According to r2SCAN+D3(BJ), ZrTiSn2Se8 (space group P2) has an excess enthalpy over a mechanical mixture of P2/m ZrSn₃Se₈ and P2/m ZrTi₃Se₈ of 20.55 meV atom⁻¹.